Simulation summary

| Compound | Case | Method | Remark | Theoretical bandgap energy (counting any defect levels) [eV] |
|---|---|---|---|---|
| Y,Nb co-doped antipolar orthorhombic Pbca Hf0.5Zr0.5O2 with 12.5% Y and 12.5% Nb on the cation sites | zero pressure, one Hf12Zr12Y4Nb4O64 SQS | r2SCAN | not checked against measurements | 3.37 |